First-principles data

Within r2SCAN+rVV10, KIO₂Cl₂ (Cmcm, #63) is found to have an electron density of states mass of 6.5 m_e, an effective density of conduction states at 300 K of 4.1e+20 per cm³, a distance to the next conduction band of 0.00 eV, a hole mass of 4.5 m_e, a hole density of states mass of 13 m_e and an effective density of valence states at 300 K of 1.2e+21 per cm³.